Relaxed structures from a DFT study of the reaction O-H* + Sn(NMe2)4 → O-Sn(NMe2)3* + HNMe2 (first ligand exchange) on Ge(100)-(2×1), with one OH and one H on each dimer, and every OH on the same side of the row

They can include metastable forms and reference structures, such as a clean host or a free molecule. Learned potentials proposed many of the starting structures, and made any amorphous part.

A slab (C8Ge56H48N4O4Sn), relaxed in r2SCAN+rVV10 with the first 32 atoms held:
121
Lattice="11.3135 0 0 0 11.3135 0 0 0 30" pbc="T T F"
H 3.679 0.85 6.012
H 9.329 0.845 6
H 4.81 1.982 6.005
H 10.466 1.981 6.005
H 0.845 3.673 6
H 6.507 3.678 6.011
H 1.98 4.81 6.005
H 7.639 4.811 6.005
H 3.673 6.502 6
H 9.335 6.507 6.012
H 4.809 7.637 6.005
H 10.467 7.639 6.005
H 0.85 9.335 6.012
H 6.502 9.33 6
H 1.982 10.467 6.005
H 7.637 10.466 6.005
Ge 2.828 0 6.94
Ge 8.485 0 6.94
Ge 0 2.828 6.94
Ge 5.657 2.828 6.94
Ge 2.828 5.657 6.94
Ge 8.485 5.657 6.94
Ge 0 8.485 6.94
Ge 5.657 8.485 6.94
Ge 1.414 1.414 8.354
Ge 7.071 1.414 8.354
Ge 4.243 4.243 8.354
Ge 9.899 4.243 8.354
Ge 1.414 7.071 8.354
Ge 7.071 7.071 8.354
Ge 4.243 9.899 8.354
Ge 9.899 9.899 8.354
Ge 11.291 0.017 9.758
Ge 2.808 2.85 9.76
Ge 8.502 2.807 9.761
Ge 0.013 5.645 9.763
Ge 5.636 5.678 9.757
Ge 2.85 8.463 9.758
Ge 8.465 8.509 9.764
Ge 5.683 11.292 9.759
Ge 4.251 1.414 11.085
Ge 7.068 4.245 11.091
Ge 9.9 7.085 11.107
Ge 1.413 9.895 11.087
Ge 9.887 1.398 11.246
Ge 1.407 4.244 11.241
Ge 4.251 7.075 11.246
Ge 7.078 9.905 11.26
Ge 2.844 11.3 12.439
Ge 5.668 2.818 12.462
Ge 8.479 5.66 12.461
Ge 0.011 8.494 12.483
Ge 11.302 2.813 12.678
Ge 2.828 5.662 12.684
Ge 5.662 8.493 12.711
Ge 8.489 11.307 12.74
Ge 1.474 1.32 13.956
Ge 6.997 1.492 14.043
Ge 4.3 4.171 13.978
Ge 9.821 4.294 13.98
Ge 7.144 7.009 14.025
Ge 1.368 7.142 14.011
Ge 4.168 9.971 14.01
Ge 9.988 9.826 14.061
Ge 3.322 2.305 15.209
Ge 6.162 5.132 15.236
Ge 10.847 6.105 15.235
Ge 5.101 0.538 15.262
Ge 7.954 3.382 15.273
Ge 9.087 7.88 15.253
Ge 2.328 8.996 15.288
Ge 0.572 10.799 15.296
H 5.397 0.205 16.732
H 8.991 0.878 16.657
H 8.318 3.1 16.739
H 11.192 5.706 16.677
H 2.74 8.622 16.721
H 8.183 10.616 16.652
O 0.331 0.154 16.925
O 2.89 2.84 16.874
O 5.692 5.633 16.904
O 8.792 8.295 16.972
H 5.014 5.039 17.248
C 8.475 0.141 17.286
H 2.229 2.247 17.254
H 10.85 11.101 17.422
H 8.021 7.867 17.457
H 6.38 9.588 17.48
H 0.064 8.018 17.559
H 7.567 0.625 17.676
H 5.326 8.213 17.835
C 6.021 8.937 18.279
N 9.382 11.004 18.335
H 0.546 9.457 18.478
C 0.315 8.394 18.566
H 10.114 1.625 18.686
H 1.231 7.879 18.882
N 7.133 8.215 18.888
H 10.002 6.185 18.962
H 5.452 9.554 18.991
C 9.686 0.791 19.254
H 5.969 6.572 19.427
Sn 8.886 9.259 19.366
N 10.592 8.168 19.554
H 8.802 1.164 19.79
C 10.394 6.752 19.822
C 6.653 7.285 19.902
H 10.427 0.476 19.991
H 0.038 6.296 20.103
H 7.481 6.722 20.334
H 9.71 6.62 20.664
H 6.119 7.783 20.723
H 6.513 10.16 20.957
N 8.532 9.714 21.321
C 7.299 10.372 21.687
H 7.4 0.155 21.762
H 10.525 9.502 21.915
C 9.608 9.993 22.245
H 9.81 11.073 22.355
H 6.942 10.016 22.664
H 9.361 9.612 23.246

A slab (C8Ge56H48N4O4Sn), relaxed in r2SCAN+rVV10 with the first 32 atoms held:
121
Lattice="11.3135 0 0 0 11.3135 0 0 0 30" pbc="T T F"
H 3.679 0.85 6.012
H 9.329 0.845 6
H 4.81 1.982 6.005
H 10.466 1.981 6.005
H 0.845 3.673 6
H 6.507 3.678 6.011
H 1.98 4.81 6.005
H 7.639 4.811 6.005
H 3.673 6.502 6
H 9.335 6.507 6.012
H 4.809 7.637 6.005
H 10.467 7.639 6.005
H 0.85 9.335 6.012
H 6.502 9.33 6
H 1.982 10.467 6.005
H 7.637 10.466 6.005
Ge 2.828 0 6.94
Ge 8.485 0 6.94
Ge 0 2.828 6.94
Ge 5.657 2.828 6.94
Ge 2.828 5.657 6.94
Ge 8.485 5.657 6.94
Ge 0 8.485 6.94
Ge 5.657 8.485 6.94
Ge 1.414 1.414 8.354
Ge 7.071 1.414 8.354
Ge 4.243 4.243 8.354
Ge 9.899 4.243 8.354
Ge 1.414 7.071 8.354
Ge 7.071 7.071 8.354
Ge 4.243 9.899 8.354
Ge 9.899 9.899 8.354
Ge 11.291 0.017 9.758
Ge 8.503 2.808 9.762
Ge 2.808 2.851 9.759
Ge 0.012 5.646 9.764
Ge 5.637 5.677 9.758
Ge 2.849 8.463 9.759
Ge 8.466 8.508 9.764
Ge 5.685 11.289 9.758
Ge 4.252 1.413 11.079
Ge 7.071 4.248 11.094
Ge 9.899 7.086 11.111
Ge 1.409 9.893 11.087
Ge 9.889 1.4 11.246
Ge 1.406 4.245 11.24
Ge 4.251 7.073 11.246
Ge 7.08 9.903 11.259
Ge 2.843 11.301 12.429
Ge 5.67 2.814 12.455
Ge 8.479 5.664 12.469
Ge 0.006 8.496 12.489
Ge 11.303 2.817 12.68
Ge 2.825 5.661 12.686
Ge 5.665 8.488 12.709
Ge 8.493 11.306 12.737
Ge 1.48 1.322 13.95
Ge 6.999 1.489 14.035
Ge 4.301 4.165 13.97
Ge 9.822 4.298 13.987
Ge 7.141 7.01 14.04
Ge 1.364 7.141 14.014
Ge 4.167 9.969 13.995
Ge 9.979 9.823 14.071
Ge 3.333 2.295 15.206
Ge 6.157 5.123 15.234
Ge 10.84 6.115 15.247
Ge 5.109 0.524 15.253
Ge 7.954 3.377 15.271
Ge 9.075 7.885 15.288
Ge 2.331 8.997 15.28
Ge 0.577 10.8 15.285
H 9.012 0.761 16.524
H 5.415 0.163 16.714
H 8.318 3.081 16.735
H 11.193 5.714 16.687
H 2.746 8.631 16.715
H 8.14 10.548 16.755
O 0.368 0.17 16.917
O 2.901 2.827 16.873
O 5.666 5.597 16.903
O 8.833 8.234 17.024
H 2.235 2.233 17.243
H 4.97 5.008 17.22
C 8.487 0.136 17.261
H 7.905 8.282 17.418
H 10.887 11.145 17.421
H 7.612 0.711 17.599
H 0.069 8.023 17.609
N 9.394 11.114 18.352
H 10.232 1.718 18.527
H 5.124 9.092 18.536
H 0.581 9.486 18.473
C 0.344 8.428 18.597
H 6.194 10.493 18.668
H 1.261 7.916 18.914
N 7.132 8.616 18.896
H 10.062 6.254 19.024
H 5.938 6.908 19.101
C 5.987 9.501 19.076
C 9.7 0.99 19.151
H 7.662 6.613 19.275
H 8.799 1.478 19.546
C 6.864 7.317 19.515
Sn 8.988 9.415 19.466
N 10.636 8.237 19.609
C 10.414 6.83 19.894
H 10.345 0.729 19.992
H 5.695 9.613 20.131
H 0.043 6.376 20.227
H 6.76 7.382 20.609
H 9.687 6.713 20.703
H 7.149 11.281 20.946
N 8.736 9.974 21.402
C 7.837 11.047 21.762
H 8.376 0.661 22.014
H 10.432 8.955 22.085
C 9.736 9.725 22.417
H 7.228 10.78 22.638
H 10.321 10.629 22.656
H 9.266 9.39 23.352

A slab (C8Ge56H48N4O4Sn), relaxed in r2SCAN+rVV10 with the first 32 atoms held:
121
Lattice="11.3135 0 0 0 11.3135 0 0 0 30" pbc="T T F"
H 3.679 0.85 6.012
H 9.329 0.845 6
H 4.81 1.982 6.005
H 10.466 1.981 6.005
H 0.845 3.673 6
H 6.507 3.678 6.011
H 1.98 4.81 6.005
H 7.639 4.811 6.005
H 3.673 6.502 6
H 9.335 6.507 6.012
H 4.809 7.637 6.005
H 10.467 7.639 6.005
H 0.85 9.335 6.012
H 6.502 9.33 6
H 1.982 10.467 6.005
H 7.637 10.466 6.005
Ge 2.828 0 6.94
Ge 8.485 0 6.94
Ge 0 2.828 6.94
Ge 5.657 2.828 6.94
Ge 2.828 5.657 6.94
Ge 8.485 5.657 6.94
Ge 0 8.485 6.94
Ge 5.657 8.485 6.94
Ge 1.414 1.414 8.354
Ge 7.071 1.414 8.354
Ge 4.243 4.243 8.354
Ge 9.899 4.243 8.354
Ge 1.414 7.071 8.354
Ge 7.071 7.071 8.354
Ge 4.243 9.899 8.354
Ge 9.899 9.899 8.354
Ge 11.294 0.021 9.761
Ge 2.807 2.847 9.76
Ge 8.5 2.808 9.764
Ge 0.025 5.638 9.755
Ge 5.637 5.679 9.761
Ge 2.846 8.463 9.763
Ge 8.461 8.507 9.759
Ge 5.678 11.297 9.76
Ge 4.246 1.418 11.094
Ge 7.068 4.247 11.098
Ge 9.908 7.077 11.08
Ge 1.413 9.9 11.097
Ge 9.893 1.407 11.25
Ge 1.414 4.242 11.246
Ge 7.067 9.901 11.248
Ge 4.243 7.07 11.252
Ge 8.515 5.653 12.445
Ge 5.644 2.841 12.472
Ge 11.3 8.494 12.465
Ge 2.854 11.293 12.46
Ge 11.309 2.826 12.694
Ge 2.827 5.653 12.705
Ge 5.661 8.484 12.706
Ge 8.479 11.307 12.713
Ge 1.49 1.335 13.969
Ge 6.99 1.491 13.999
Ge 4.302 4.18 14.043
Ge 9.832 4.305 14.013
Ge 7.17 6.997 13.97
Ge 1.335 7.143 13.987
Ge 9.945 9.813 14.042
Ge 4.183 9.959 14.04
Ge 6.213 5.158 15.235
Ge 0.547 10.786 15.227
Ge 5.145 0.528 15.277
Ge 3.346 2.278 15.254
Ge 7.963 3.338 15.264
Ge 10.816 6.16 15.263
Ge 9.018 7.922 15.306
Ge 2.297 8.987 15.263
H 5.529 0.219 16.731
H 8.349 2.919 16.694
H 11.248 5.789 16.695
H 2.599 8.604 16.72
O 5.895 5.921 16.803
O 0.232 0.097 16.895
O 2.867 2.72 16.941
O 8.656 8.452 16.974
H 2.146 2.145 17.229
H 10.938 10.831 17.369
H 4.971 8.074 17.472
H 5.499 5.382 17.562
H 8.31 7.732 17.554
H 6.163 9.355 17.717
H 4.444 9.677 18.023
H 7.82 4.758 18.14
H 9.469 5.382 18.069
C 5.233 8.919 18.111
H 3.031 4.784 18.47
H 3.429 6.511 18.556
C 8.588 5.276 18.714
N 4.98 5.198 19.114
C 3.558 5.548 19.051
N 8.11 6.591 19.116
H 4.637 3.134 19.191
H 10 7.479 19.273
N 5.351 8.505 19.503
H 8.885 4.64 19.564
H 6.232 3.635 19.779
C 5.172 3.902 19.761
Sn 6.197 6.71 19.869
C 9.111 7.316 19.893
H 3.092 5.609 20.046
H 6.668 10.115 19.994
H 8.729 8.297 20.184
C 5.753 9.616 20.351
H 4.957 10.372 20.365
H 4.796 3.881 20.795
H 9.429 6.787 20.803
H 5.924 9.284 21.376
H 8.041 5.425 21.905
N 6.299 6.599 21.903
H 4.423 7.517 22.141
C 7.145 5.59 22.507
H 6.64 4.617 22.631
C 5.062 6.784 22.638
H 4.484 5.852 22.752
H 7.473 5.914 23.504
H 5.273 7.158 23.649

A slab (C8Ge56H48N4O4Sn), relaxed in r2SCAN+rVV10 with the first 32 atoms held:
121
Lattice="11.3135 0 0 0 11.3135 0 0 0 30" pbc="T T F"
H 3.678 0.85 6.012
H 9.329 0.845 6
H 4.81 1.982 6.005
H 10.466 1.981 6.005
H 0.845 3.673 6
H 6.507 3.678 6.011
H 1.98 4.81 6.005
H 7.639 4.81 6.005
H 3.673 6.502 6
H 9.335 6.507 6.012
H 4.809 7.638 6.005
H 10.467 7.639 6.005
H 0.85 9.335 6.012
H 6.502 9.33 6
H 1.982 10.467 6.005
H 7.637 10.466 6.005
Ge 2.828 0 6.94
Ge 8.485 0 6.94
Ge 0 2.828 6.94
Ge 5.657 2.828 6.94
Ge 2.828 5.657 6.94
Ge 8.485 5.657 6.94
Ge 0 8.485 6.94
Ge 5.657 8.485 6.94
Ge 1.414 1.414 8.354
Ge 7.071 1.414 8.354
Ge 4.243 4.243 8.354
Ge 9.899 4.243 8.354
Ge 1.414 7.071 8.354
Ge 7.071 7.071 8.354
Ge 4.243 9.899 8.354
Ge 9.899 9.899 8.354
Ge 11.293 0.024 9.765
Ge 2.806 2.845 9.758
Ge 8.51 2.805 9.759
Ge 0.02 5.636 9.761
Ge 5.637 5.678 9.76
Ge 2.84 8.473 9.763
Ge 8.465 8.506 9.757
Ge 5.679 11.294 9.759
Ge 4.241 1.412 11.089
Ge 7.076 4.239 11.085
Ge 9.901 7.077 11.089
Ge 1.413 9.913 11.109
Ge 1.403 4.226 11.246
Ge 4.233 7.071 11.24
Ge 7.082 9.906 11.245
Ge 9.905 1.418 11.261
Ge 5.665 2.82 12.448
Ge 8.503 5.641 12.449
Ge 2.841 0.008 12.482
Ge 11.303 8.494 12.469
Ge 8.493 0.006 12.717
Ge 0.005 2.82 12.738
Ge 2.817 5.641 12.681
Ge 5.657 8.492 12.676
Ge 6.994 1.485 14.012
Ge 4.298 4.154 13.976
Ge 9.825 4.319 14.037
Ge 7.136 7 13.952
Ge 1.334 7.122 13.979
Ge 9.973 9.842 14.047
Ge 4.199 9.967 14.007
Ge 1.503 1.337 14.057
Ge 6.164 5.147 15.201
Ge 8.983 7.951 15.235
Ge 2.364 8.932 15.231
Ge 5.154 0.507 15.289
Ge 3.394 2.306 15.302
Ge 7.927 3.369 15.257
Ge 10.781 6.208 15.27
Ge 0.614 10.711 15.27
H 10.968 2.09 16.606
H 0.482 3.656 16.552
H 5.555 0.131 16.725
H 8.217 3.041 16.729
H 11.144 5.918 16.734
H 2.708 8.531 16.673
O 3.15 2.93 16.947
O 5.786 5.734 16.863
O 8.477 8.402 16.908
O 0.363 11.119 16.994
C 11.261 2.953 17.205
H 7.769 7.815 17.202
H 5.159 5.142 17.297
H 2.329 2.594 17.421
H 9.085 1.045 17.465
H 10.886 10.719 17.488
H 10.354 3.465 17.558
H 8.159 10.881 17.764
H 3.022 0.612 18.073
C 8.778 0.338 18.238
H 2.928 10.156 18.176
N 0.831 2.543 18.288
H 1.564 4.485 18.583
N 9.948 11.015 18.835
C 3.041 11.08 18.762
H 8.148 0.877 18.961
C 1.111 3.68 19.172
H 4.036 11.058 19.227
H 8.934 9.263 19.337
Sn 0.294 0.862 19.387
H 0.211 4.078 19.659
C 9.567 10.012 19.823
N 2.03 11.229 19.786
H 1.824 3.388 19.945
H 10.453 9.506 20.212
H 1.842 9.151 20.251
C 2.025 10.128 20.728
H 9.017 10.436 20.675
H 9.056 1.534 20.865
H 2.999 10.064 21.232
N 11.107 1.403 21.29
H 1.263 10.285 21.495
C 9.787 1.914 21.581
H 9.737 3.017 21.559
H 1.779 1.518 21.944
C 0.79 1.888 22.219
H 0.834 2.989 22.262
H 9.459 1.6 22.582
H 0.569 1.536 23.238

A slab (C6Ge56H41N3O4Sn), relaxed in r2SCAN+rVV10 with the first 32 atoms held:
111
Lattice="11.3135 0 0 0 11.3135 0 0 0 30" pbc="T T F"
H 3.679 0.85 6.012
H 9.329 0.845 6
H 4.81 1.982 6.005
H 10.466 1.981 6.005
H 0.845 3.673 6
H 6.507 3.678 6.011
H 1.98 4.81 6.005
H 7.639 4.811 6.005
H 3.673 6.502 6
H 9.335 6.507 6.012
H 4.809 7.637 6.005
H 10.467 7.639 6.005
H 0.85 9.335 6.012
H 6.502 9.33 6
H 1.982 10.467 6.005
H 7.637 10.466 6.005
Ge 2.828 0 6.94
Ge 8.485 0 6.94
Ge 0 2.828 6.94
Ge 5.657 2.828 6.94
Ge 2.828 5.657 6.94
Ge 8.485 5.657 6.94
Ge 0 8.485 6.94
Ge 5.657 8.485 6.94
Ge 1.414 1.414 8.354
Ge 7.071 1.414 8.354
Ge 4.243 4.243 8.354
Ge 9.899 4.243 8.354
Ge 1.414 7.071 8.354
Ge 7.071 7.071 8.354
Ge 4.243 9.899 8.354
Ge 9.899 9.899 8.354
Ge 11.291 0.019 9.76
Ge 8.501 2.806 9.759
Ge 2.811 2.851 9.763
Ge 0.029 5.635 9.757
Ge 5.634 5.676 9.762
Ge 2.847 8.461 9.758
Ge 8.464 8.509 9.759
Ge 5.672 11.302 9.763
Ge 4.247 1.428 11.108
Ge 7.062 4.234 11.093
Ge 9.909 7.073 11.078
Ge 1.411 9.893 11.088
Ge 9.895 1.412 11.246
Ge 7.064 9.902 11.244
Ge 1.427 4.249 11.254
Ge 4.236 7.066 11.251
Ge 8.506 5.642 12.425
Ge 2.831 11.302 12.448
Ge 5.656 2.84 12.502
Ge 0.005 8.474 12.464
Ge 8.475 0 12.703
Ge 0.005 2.829 12.686
Ge 2.838 5.657 12.733
Ge 5.65 8.484 12.695
Ge 7.153 6.983 13.946
Ge 1.484 1.342 13.977
Ge 7.009 1.485 14.033
Ge 9.84 4.314 13.986
Ge 1.344 7.147 14.032
Ge 9.959 9.823 13.995
Ge 4.166 9.969 14.008
Ge 4.323 4.189 14.081
Ge 9.003 7.935 15.224
Ge 0.511 10.802 15.234
Ge 5.144 0.502 15.278
Ge 3.346 2.262 15.261
Ge 8.008 3.344 15.269
Ge 6.257 5.15 15.282
Ge 10.789 6.166 15.267
Ge 2.293 9.034 15.274
H 5.49 0.107 16.724
H 8.443 2.998 16.701
H 11.129 5.787 16.719
H 2.65 8.725 16.736
H 2.612 5.317 16.843
O 0.037 0.01 16.89
O 2.678 2.606 16.868
O 6.057 5.805 16.929
O 8.523 8.428 16.889
H 7.847 7.823 17.221
H 10.68 10.73 17.248
H 5.314 5.369 17.441
H 3.427 6.772 17.44
C 2.962 5.828 17.743
H 6.67 1.812 17.999
H 0.515 2.163 18.315
H 6.373 3.508 18.427
N 3.952 5.006 18.439
H 2.087 6.069 18.365
Sn 3.398 3.025 18.644
C 6.36 2.486 18.812
H 5.242 0.037 19.08
N 5.058 2.144 19.351
C 0.536 2.472 19.359
H 4.892 6.596 19.439
H 0.045 3.454 19.454
H 7.124 2.416 19.598
C 4.396 5.648 19.677
C 4.989 0.782 19.849
H 11.249 1.75 19.928
N 1.898 2.469 19.867
H 3.987 0.563 20.222
H 5.116 5.01 20.193
H 3.567 5.867 20.364
H 5.699 0.653 20.675
C 1.987 2.847 21.265
H 1.573 3.847 21.474
H 3.027 2.832 21.602
H 1.428 2.13 21.879

A slab (C6Ge56H41N3O4Sn), relaxed in r2SCAN+rVV10 with the first 32 atoms held:
111
Lattice="11.3135 0 0 0 11.3135 0 0 0 30" pbc="T T F"
H 3.679 0.85 6.012
H 9.329 0.845 6
H 4.81 1.982 6.005
H 10.466 1.981 6.005
H 0.845 3.673 6
H 6.507 3.678 6.011
H 1.98 4.81 6.005
H 7.639 4.811 6.005
H 3.673 6.502 6
H 9.335 6.507 6.012
H 4.809 7.637 6.005
H 10.467 7.639 6.005
H 0.85 9.335 6.012
H 6.502 9.33 6
H 1.982 10.467 6.005
H 7.637 10.466 6.005
Ge 2.828 0 6.94
Ge 8.485 0 6.94
Ge 0 2.828 6.94
Ge 5.657 2.828 6.94
Ge 2.828 5.657 6.94
Ge 8.485 5.657 6.94
Ge 0 8.485 6.94
Ge 5.657 8.485 6.94
Ge 1.414 1.414 8.354
Ge 7.071 1.414 8.354
Ge 4.243 4.243 8.354
Ge 9.899 4.243 8.354
Ge 1.414 7.071 8.354
Ge 7.071 7.071 8.354
Ge 4.243 9.899 8.354
Ge 9.899 9.899 8.354
Ge 11.291 0.019 9.759
Ge 8.5 2.806 9.76
Ge 2.811 2.851 9.762
Ge 0.028 5.635 9.757
Ge 5.635 5.676 9.762
Ge 2.848 8.46 9.758
Ge 8.464 8.509 9.759
Ge 5.672 11.302 9.764
Ge 4.245 1.428 11.108
Ge 7.063 4.236 11.095
Ge 9.909 7.074 11.078
Ge 1.411 9.893 11.087
Ge 9.895 1.411 11.246
Ge 7.065 9.902 11.245
Ge 1.426 4.248 11.253
Ge 4.238 7.066 11.251
Ge 8.506 5.646 12.43
Ge 2.829 11.301 12.448
Ge 5.655 2.84 12.5
Ge 0.006 8.474 12.463
Ge 0.004 2.829 12.687
Ge 2.839 5.655 12.731
Ge 5.652 8.484 12.696
Ge 8.476 11.312 12.703
Ge 1.482 1.338 13.98
Ge 7.008 1.484 14.031
Ge 9.84 4.313 13.987
Ge 7.156 6.988 13.956
Ge 1.346 7.145 14.028
Ge 9.963 9.823 13.997
Ge 4.168 9.97 14.005
Ge 4.323 4.189 14.08
Ge 9.013 7.936 15.231
Ge 0.518 10.793 15.24
Ge 5.142 0.505 15.275
Ge 3.344 2.263 15.259
Ge 8.005 3.342 15.267
Ge 6.257 5.149 15.283
Ge 10.794 6.164 15.265
Ge 2.3 9.027 15.27
H 5.484 0.112 16.724
H 8.437 2.993 16.7
H 11.135 5.79 16.718
H 2.656 8.712 16.732
O 2.677 2.593 16.87
H 2.602 5.297 16.856
O 6.057 5.793 16.934
O 8.567 8.434 16.904
O 0.058 11.287 16.909
H 7.895 7.833 17.252
H 10.7 10.689 17.259
H 5.314 5.353 17.443
H 3.433 6.751 17.433
C 2.965 5.813 17.749
H 6.714 1.755 18.056
H 0.525 2.139 18.316
H 6.376 3.461 18.405
N 3.957 4.989 18.44
H 2.099 6.064 18.378
Sn 3.403 3.008 18.644
C 6.369 2.455 18.832
H 5.293 0.004 19.18
N 5.058 2.113 19.343
C 0.54 2.45 19.361
H 4.909 6.575 19.435
H 0.036 3.425 19.454
H 7.111 2.433 19.642
C 4.407 5.631 19.677
C 4.989 0.777 19.901
H 11.263 1.72 19.929
N 1.901 2.465 19.87
H 3.973 0.554 20.233
H 5.123 4.99 20.194
H 3.579 5.858 20.363
H 5.656 0.698 20.77
C 1.987 2.854 21.265
H 1.561 3.85 21.467
H 3.026 2.852 21.603
H 1.436 2.135 21.885

A slab (C6Ge56H41N3O4Sn), relaxed in r2SCAN+rVV10 with the first 32 atoms held:
111
Lattice="11.3135 0 0 0 11.3135 0 0 0 30" pbc="T T F"
H 3.679 0.85 6.012
H 9.329 0.845 6
H 4.81 1.982 6.005
H 10.466 1.981 6.005
H 0.845 3.673 6
H 6.507 3.678 6.011
H 1.98 4.81 6.005
H 7.639 4.811 6.005
H 3.673 6.502 6
H 9.335 6.507 6.012
H 4.809 7.637 6.005
H 10.467 7.639 6.005
H 0.85 9.335 6.012
H 6.502 9.33 6
H 1.982 10.467 6.005
H 7.637 10.466 6.005
Ge 2.828 0 6.94
Ge 8.485 0 6.94
Ge 0 2.828 6.94
Ge 5.657 2.828 6.94
Ge 2.828 5.657 6.94
Ge 8.485 5.657 6.94
Ge 0 8.485 6.94
Ge 5.657 8.485 6.94
Ge 1.414 1.414 8.354
Ge 7.071 1.414 8.354
Ge 4.243 4.243 8.354
Ge 9.899 4.243 8.354
Ge 1.414 7.071 8.354
Ge 7.071 7.071 8.354
Ge 4.243 9.899 8.354
Ge 9.899 9.899 8.354
Ge 11.289 0.018 9.76
Ge 8.496 2.802 9.761
Ge 2.811 2.854 9.759
Ge 0.026 5.647 9.759
Ge 5.633 5.674 9.762
Ge 2.84 8.457 9.761
Ge 8.467 8.509 9.76
Ge 5.686 11.299 9.758
Ge 4.261 1.43 11.086
Ge 7.056 4.228 11.097
Ge 9.914 7.088 11.094
Ge 1.396 9.883 11.092
Ge 9.889 1.405 11.25
Ge 1.426 4.259 11.246
Ge 7.077 9.904 11.25
Ge 4.232 7.06 11.251
Ge 8.513 5.633 12.416
Ge 2.859 11.287 12.401
Ge 5.642 2.836 12.51
Ge 11.296 8.501 12.514
Ge 0.003 2.838 12.664
Ge 2.829 5.657 12.743
Ge 5.655 8.479 12.679
Ge 8.483 11.308 12.732
Ge 1.504 1.333 13.887
Ge 7.161 6.98 13.919
Ge 7 1.483 14.037
Ge 9.842 4.31 13.986
Ge 1.337 7.151 14.047
Ge 4.172 9.961 13.982
Ge 4.302 4.178 14.102
Ge 9.947 9.841 14.101
Ge 0.567 10.846 15.233
Ge 5.133 0.488 15.265
Ge 3.319 2.223 15.256
Ge 8.003 3.343 15.265
Ge 6.256 5.151 15.252
Ge 10.779 6.164 15.277
Ge 8.97 7.91 15.269
Ge 2.305 9.042 15.264
H 5.449 0.072 16.712
H 8.428 3.004 16.702
H 2.476 5.167 16.687
H 11.112 5.763 16.725
H 2.685 8.758 16.726
O 0.286 0.164 16.891
O 2.597 2.404 16.889
O 6.038 5.813 16.901
O 8.386 8.241 16.932
H 0.906 0.898 17.029
H 3.375 6.644 17.068
H 7.675 7.619 17.145
H 5.281 5.374 17.374
C 2.864 5.779 17.505
H 6.503 1.719 17.891
H 2.01 6.154 18.087
H 6.262 3.458 18.168
N 3.812 5.011 18.309
Sn 3.308 3.051 18.633
C 6.263 2.478 18.65
H 0.257 1.526 19.13
H 4.79 6.662 19.16
H 5.073 0.096 19.33
N 5.005 2.233 19.328
H 7.083 2.474 19.38
H 0.153 3.987 19.453
C 4.259 5.761 19.485
H 1.73 0.659 19.58
C 1.076 1.487 19.862
C 4.962 0.953 20.011
N 1.819 2.735 19.964
H 4.949 5.155 20.075
H 3.428 6.077 20.129
C 0.932 3.86 20.221
H 1.497 4.792 20.292
H 4.024 0.847 20.559
H 5.78 0.899 20.74
H 0.635 1.244 20.837
H 0.424 3.711 21.181

A slab (C6Ge56H41N3O4Sn), relaxed in r2SCAN+rVV10 with the first 32 atoms held:
111
Lattice="11.3135 0 0 0 11.3135 0 0 0 30" pbc="T T F"
H 3.678 0.85 6.012
H 9.329 0.845 6
H 4.81 1.982 6.005
H 10.466 1.981 6.005
H 0.845 3.673 6
H 6.507 3.678 6.011
H 1.98 4.81 6.005
H 7.639 4.81 6.005
H 3.673 6.502 6
H 9.335 6.507 6.012
H 4.809 7.638 6.005
H 10.467 7.639 6.005
H 0.85 9.335 6.012
H 6.502 9.33 6
H 1.982 10.467 6.005
H 7.637 10.466 6.005
Ge 2.828 0 6.94
Ge 8.485 0 6.94
Ge 0 2.828 6.94
Ge 5.657 2.828 6.94
Ge 2.828 5.657 6.94
Ge 8.485 5.657 6.94
Ge 0 8.485 6.94
Ge 5.657 8.485 6.94
Ge 1.414 1.414 8.354
Ge 7.071 1.414 8.354
Ge 4.243 4.243 8.354
Ge 9.899 4.243 8.354
Ge 1.414 7.071 8.354
Ge 7.071 7.071 8.354
Ge 4.243 9.899 8.354
Ge 9.899 9.899 8.354
Ge 11.29 0.02 9.76
Ge 8.5 2.807 9.759
Ge 2.812 2.85 9.762
Ge 0.028 5.634 9.757
Ge 5.635 5.676 9.762
Ge 2.848 8.461 9.758
Ge 8.463 8.509 9.759
Ge 5.672 11.302 9.764
Ge 4.245 1.427 11.109
Ge 7.063 4.236 11.096
Ge 9.908 7.072 11.078
Ge 1.412 9.893 11.086
Ge 9.894 1.413 11.246
Ge 7.065 9.902 11.245
Ge 1.426 4.247 11.253
Ge 4.237 7.067 11.251
Ge 8.505 5.646 12.431
Ge 2.829 11.302 12.449
Ge 5.656 2.839 12.501
Ge 0.008 8.473 12.458
Ge 8.475 0.001 12.703
Ge 0.003 2.829 12.688
Ge 2.838 5.655 12.729
Ge 5.651 8.485 12.696
Ge 1.481 1.338 13.982
Ge 7.007 1.485 14.034
Ge 9.839 4.314 13.989
Ge 7.153 6.987 13.956
Ge 1.345 7.145 14.026
Ge 9.965 9.823 13.988
Ge 4.167 9.97 14.007
Ge 4.323 4.189 14.077
Ge 9.011 7.942 15.224
Ge 0.516 10.79 15.238
Ge 5.139 0.505 15.278
Ge 3.342 2.267 15.258
Ge 8.005 3.344 15.269
Ge 6.254 5.149 15.284
Ge 10.792 6.167 15.267
Ge 2.299 9.024 15.271
H 5.485 0.107 16.724
H 8.439 2.995 16.701
H 11.14 5.791 16.719
H 2.657 8.699 16.73
O 2.674 2.627 16.862
O 6.047 5.798 16.933
O 8.558 8.464 16.889
O 0.039 11.286 16.901
H 2.608 5.347 16.965
H 7.892 7.863 17.247
H 10.669 10.695 17.239
H 5.325 5.34 17.454
H 3.456 6.766 17.601
C 2.993 5.813 17.875
H 6.734 1.702 18.034
H 0.534 2.144 18.302
H 6.392 3.402 18.41
N 3.997 4.95 18.498
H 2.142 6.03 18.538
Sn 3.416 2.972 18.644
C 6.379 2.388 18.818
H 5.288 11.248 19.071
N 5.062 2.037 19.305
C 0.555 2.407 19.359
H 0.052 3.377 19.498
H 4.999 6.483 19.526
H 7.111 2.35 19.637
C 4.496 5.534 19.745
C 4.981 0.683 19.817
H 11.28 1.651 19.896
N 1.919 2.4 19.86
H 3.961 0.453 20.131
H 5.222 4.866 20.211
H 3.694 5.74 20.468
H 5.641 0.569 20.687
C 2.014 2.727 21.27
H 1.59 3.713 21.518
H 3.055 2.711 21.601
H 1.466 1.981 21.861
